Calculated properties

According to r²SCAN, an O atom (bonded to 2 Ga and 1 Zn; 2.86 Å from the defect) at interstitial H (charge -1; as a hydroxyl; nearest metals Zn at 2.2 Å, Ga at 2.3 Å, Zn at 2.5 Å, Zn at 2.6 Å and Zn at 2.7 Å) in amorphous gallium-zinc oxide (1:5 Ga:Zn) (remark: not checked against measurements; a learned potential made the glass; metals trap two of the electrons, and in HSE06 such forms are almost never as stable as charge +1; includes a lasting rearrangement of the glass; without the cell's charged background, about 0.2 eV higher per unit of positive charge; with the core hole its sign may differ) has an initial-state O 1s binding-energy shift (relative to its element's mean in the defect-free film) of -0.02 eV and an initial-state O 1s binding-energy shift (relative to the same atom without the defect) of -0.04 eV.

At the r²SCAN level, an O atom (bonded to 2 In, 1 Ga and 1 Zn; 2.99 Å from the defect) at an O vacancy holding one H (charge -1; as H on metal; the missing O was bonded to 1 In, 1 Ga and 2 Zn; nearest metals In at 1.7 Å, In at 2.1 Å, Zn at 2.2 Å, Ga at 2.7 Å and Zn at 3.2 Å) in a-In–Ga–Zn–O with cation ratio In:Ga:Zn = 1:1:2 (remark: not checked against measurements; a learned potential made the glass; metals trap two of the electrons, and in HSE06 such forms are almost never as stable as charge +1; includes a lasting rearrangement of the glass; without the cell's charged background, about 0.2 eV higher per unit of positive charge; with the core hole its sign may differ) shows an initial-state O 1s binding-energy shift (relative to its element's mean in the defect-free film) of 0.07 eV and an initial-state O 1s binding-energy shift (relative to the same atom without the defect) of 0.29 eV.

At the r²SCAN level, an O atom (bonded to 2 In and 1 Ga; 3.46 Å from the defect) at an O vacancy (charge 0; the missing O was bonded to 2 In and 1 Zn; nearest metals In at 1.8 Å, Zn at 2.1 Å, In at 2.5 Å, Ga at 3.1 Å and Ga at 3.6 Å) in low-density amorphous structure of InGaZnO<sub>4</sub> at 5.24 grams per cubic centimetre (remark: not checked against measurements; a learned potential made the glass; with the core hole its sign may differ) shows an initial-state O 1s binding-energy shift (relative to its element's mean in the defect-free film) of -0.18 eV and an initial-state O 1s binding-energy shift (relative to the same atom without the defect) of 0.14 eV.

According to r²SCAN, an O atom (of a hydroxyl; neighbours Zn at 2.13 Å (which has 5 O), In at 2.20 Å (6 O), In at 2.28 Å (5 O); H at 1.003 Å; 1.0 Å from the defect) at interstitial H (charge +1; as a hydroxyl; nearest metals Zn at 2.4 Å, In at 2.6 Å, Ga at 2.6 Å, In at 2.7 Å and In at 2.8 Å) in a-In–Ga–Zn–O with cation ratio In:Ga:Zn = 10:1:1 (remark: not checked against measurements; a learned potential made the glass; without the cell's charged background, about 0.2 eV higher per unit of positive charge; with the core hole its sign may differ) has an initial-state O 1s binding-energy shift (relative to its element's mean in the defect-free film) of 0.97 eV and an initial-state O 1s binding-energy shift (relative to the same atom without the defect) of 1.11 eV.

At the r²SCAN level, an O atom (bonded to 2 Ga and 1 Zn; 3.64 Å from the defect) at interstitial H (charge +1; as a hydroxyl; nearest metals Ga at 2.4 Å, Ga at 2.4 Å, Zn at 2.4 Å, Ga at 2.7 Å and Zn at 2.8 Å) in amorphous In-Ga-Zn oxide (In:Ga:Zn = 1:2:1) (remark: not checked against measurements; a learned potential made the glass; without the cell's charged background, about 0.2 eV higher per unit of positive charge; with the core hole its sign may differ) shows an initial-state O 1s binding-energy shift (relative to its element's mean in the defect-free film) of 0.30 eV and an initial-state O 1s binding-energy shift (relative to the same atom without the defect) of 0.05 eV.

According to r²SCAN, an O atom (neighbours Ga at 1.82 Å (which has 4 O), In at 2.07 Å (5 O), In at 2.17 Å (5 O)) in amorphous In-Ga-Zn oxide (In:Ga:Zn = 2:1:1) (defect-free, quenched sample 5) (remark: not checked against measurements; a learned potential made the glass) has an initial-state O 1s binding-energy shift (relative to its element's mean in the defect-free film) of -0.07 eV.

At the r²SCAN level, an O atom (bonded to 2 Ga and 1 Zn; 3.32 Å from the defect) at interstitial H (charge +1; as a hydroxyl; nearest metals Ga at 2.5 Å, Zn at 2.5 Å, In at 3.0 Å, Ga at 3.4 Å and In at 3.4 Å) in a-In–Ga–Zn–O with cation ratio In:Ga:Zn = 1:4:1 (remark: not checked against measurements; a learned potential made the glass; without the cell's charged background, about 0.2 eV higher per unit of positive charge; with the core hole its sign may differ) shows an initial-state O 1s binding-energy shift (relative to its element's mean in the defect-free film) of 0.54 eV and an initial-state O 1s binding-energy shift (relative to the same atom without the defect) of -0.21 eV.

At the r²SCAN level, an O atom (bonded to 2 In and 2 Zn; 3.10 Å from the defect) at an O vacancy holding one H (charge -1; as H on metal; the missing O was bonded to 1 In, 1 Ga and 1 Zn; nearest metals Ga at 1.9 Å, Zn at 1.9 Å, In at 2.2 Å, In at 3.5 Å and Ga at 3.5 Å) in a-In–Ga–Zn–O with cation ratio In:Ga:Zn = 2:1:2 (remark: not checked against measurements; a learned potential made the glass; it may ionize in a larger cell; metals trap two of the electrons, and in HSE06 such forms are almost never as stable as charge +1; without the cell's charged background, about 0.2 eV higher per unit of positive charge; with the core hole its sign may differ) shows an initial-state O 1s binding-energy shift (relative to its element's mean in the defect-free film) of 0.02 eV and an initial-state O 1s binding-energy shift (relative to the same atom without the defect) of 0.29 eV.